DFT results

bare Ru(0001) surface, bis(cyclopentadienyl)dimethylhafnium adsorbed on a full inhibitor layer of aniline (bound by aniline → C6H6N* + ½ H2; 1.9 per nm²), supercell area of 1.57 nm² | transition-state theory on rev-vdW-DF2//r2SCAN+rVV10 (remark: not checked against measurements; with estimated vibrations) | Arrhenius activation energy of molecular desorption at 250 °C 0.61 eV | log10 of the rate constant for non-dissociative desorption in s⁻¹ at 150 °C 10.5 | log10 of the rate constant for non-dissociative desorption in s⁻¹ at 250 °C 11.9 | log10 of the rate constant for non-dissociative desorption in s⁻¹ at 350 °C 12.8
bare Cu(111) surface, reaction Ru(PhEt)(Et-chd) → Ru(Et-chd)* + PhEt* (Ru(PhEt)(Et-chd) = (1-ethyl-1,4-cyclohexadiene)(ethylbenzene)ruthenium) at a full inhibitor layer of aniline (bound by aniline → C6H6N* + ½ H2; 5.4 per nm²), supercell area of 1.48 nm² | optB88-vdW//r2SCAN+rVV10 (remark: not checked against measurements; a surface atom is drawn up, over an unknown barrier) | final-state energy with products adsorbed, relative to reactants at infinite separation 1.16 eV
clean (100) surface of TiN, tricarbonyl(trimethylenemethane)ruthenium adsorbed on a full inhibitor layer of imidazole (bound by imidazole → C3H3N2* + ½ H2; 3.9 per nm²), less one molecule per cell,, supercell area of 1.78 nm² | r2SCAN+rVV10 | d_min(O_molecule–Ti_surface) 2.28 Å | height of the precursor Ru atom above the topmost heavy atom of the undisturbed layer -0.2 Å | Bader net charge of the adsorbate -0.02 e
a-HfO2 with an OH site density of 6.7 sites/nm², reaction O-H* + Hf(OiPr)4 → O-Hf(OiPr)3* + iPrOH (Hf(OiPr)4 = tetraisopropoxohafnium) at a full inhibitor layer of bis(dimethylamino)dimethylsilane (bound by SiMe2(NMe2)2 + H* → SiC4H12N* + C2H7N; 1.7 per nm²), less one molecule per cell,, surface cell area 1.19 nm², p = 10 Pa | transition-state theory on HSE06-D3(BJ)//r2SCAN+rVV10 (remark: not checked against measurements; crowded by its periodic images; one patch of a glass that a learned potential made; with estimated vibrations) | log10 of the net rate per site in s⁻¹ at 150 °C, ignoring competing reactions 4.1 | log10 of the net rate per site in s⁻¹ at 250 °C, ignoring competing reactions 4.1 | log10 of the net rate per site in s⁻¹ at 350 °C, ignoring competing reactions 4.0
bare Mo(110) surface, reaction MoF6 → MoF5* + F* at a full inhibitor layer of acetic acid (bound by AcOH → C2H3O* + O* + ½ H2; 3.9 per nm²), surface cell area 1.54 nm², p = 10 Pa | transition-state theory on optB88-vdW//r2SCAN+rVV10 (remark: not checked against measurements; from a constrained structure, not a true saddle; the adsorbed precursor is ionized, so this holds only at about one per cell; with estimated vibrations) | decadic logarithm of the rate coefficient in s⁻¹ for reaction out of the adsorbed state at 400 °C 10.6
F/NH-terminated amorphous Si3N4 (4.3 F nm⁻², 4.3 NH nm⁻²), reaction Ru(PhEt)(Et-chd) → Ru(PhEt)* + Et-chd (Ru(PhEt)(Et-chd) = (1-ethyl-1,4-cyclohexadiene)(ethylbenzene)ruthenium), surface cell area 1.16 nm², p = 10 Pa | transition-state theory on ωB97M-V//r2SCAN+rVV10 (remark: r2SCAN+rVV10 missed its lab check on sticking probabilities; a higher saddle may lie on the way; a lower path may exist; an approximate top, which may be no true saddle; its edge-sharing tetrahedra may be unusually reactive; one patch of a glass that a learned potential made; the slab has a lower form) | log10 of the rate constant of the reverse reaction in s⁻¹ at 250 °C 0.3 | log10 of the reactive sticking coefficient at 250 °C -15.2
bare W(110) surface, reaction SiH3(NiPr2) → SiH2(NiPr2)* + H* (SiH3(NiPr2) = (diisopropylamino)silane) at a full inhibitor layer of butanethiol (bound by BuSH → C4H9S* + ½ H2; 6.1 per nm²), less one molecule per cell,, surface cell area 1.48 nm², p = 10 Pa | transition-state theory on optB88-vdW//r2SCAN+rVV10 (remark: not checked against measurements; from a constrained structure, not a true saddle; the reference layer relaxed to a lower form; the top may be a constrained point on the way into the layer; with estimated vibrations) | Arrhenius activation energy of the reaction from the adsorbed state at 250 °C 1.17 eV | decadic logarithm of the rate coefficient in s⁻¹ for reaction out of the adsorbed state at 250 °C 0.8 | log10 of the rate constant of the reverse reaction in s⁻¹ at 250 °C 8.9 | log10 of the reactive sticking coefficient at 250 °C -11.3
methylated a-SiO2 representing SiOCH, with surface densities of 2.8 nm⁻² for Si-CH3 and 1.4 nm⁻² for OH, reaction Si(NCO)4 → SiC4N4O4(CH3)* (in which the surface's Si-C bond parts, with what it took from the surface in brackets), supercell area of 1.45 nm² | r2SCAN+rVV10 (remark: one patch of a glass that a learned potential made; the slab may have a lower form) | bond distance of the new N-Si bond in the final state 1.74 Å | newly formed C–C bond length in the product 1.49 Å
native cobalt oxide, modelled as wurtzite CoO(0001) with 5.7 bridging OH/nm², reaction Ru(tmm)(CO)3 → C7H5O3Ru* + H* (by C-H scission, and then H2O leaves to the gas; Ru(tmm)(CO)3 = tricarbonyl(trimethylenemethane)ruthenium) at a full inhibitor layer of butanethiol (bound by BuSH + OH* → C4H9S* + H2O; 5.7 per nm²), less one molecule per cell,, supercell area of 1.40 nm² | r2SCAN+rVV10 (remark: not checked against measurements; from a constrained structure, not a true saddle; the highest top is that of the by-product's leaving; the true top may be higher) | apparent activation energy relative to the separated reactants 2.97 eV | activation barrier from the adsorbed state 3.47 eV | energy of an earlier top, at which the bonds change (relative to the separated reactants) 1.93 eV
amorphous MoO3 surface bearing 4.1 OH groups per square nanometer, a model of the native oxide on Mo metal, tricarbonyl(trimethylenemethane)ruthenium adsorbed on a full inhibitor layer of butylphosphonic acid (bound by BuPO3H2 + OH* → PC4H10O3* + H2O; 3.4 per nm²), less one molecule per cell,, surface cell area 1.46 nm², p = 10 Pa | transition-state theory on rev-vdW-DF2//r2SCAN+rVV10 (remark: not checked against measurements; a structure isn't fully relaxed; one patch of a glass that a learned potential made; the reference layer relaxed to a lower form; with estimated vibrations) | log10 of the fractional coverage of physisorbed or chemisorbed intact molecules in equilibrium with the gas at 250 °C, not counting reactions -9.2
a-Al2O3 with an OH site density of 7.2 sites/nm², reaction [C6H6N]* + GaCl3 → Cl* + [C6H6N]GaCl2 at a full inhibitor layer of aniline (bound by aniline + OH* → C6H6N* + H2O; 4.5 per nm²), surface cell area 1.11 nm², p = 10 Pa | transition-state theory on r2SCAN+rVV10 (remark: not checked against measurements; an unconfirmed saddle; one patch of a glass that a learned potential made; the slab has a lower form; with estimated vibrations) | log10 A (s⁻¹), reaction from the adsorbed state, 250 °C 13.1 | decadic logarithm of the rate coefficient in s⁻¹ for reaction out of the adsorbed state at 250 °C -4.0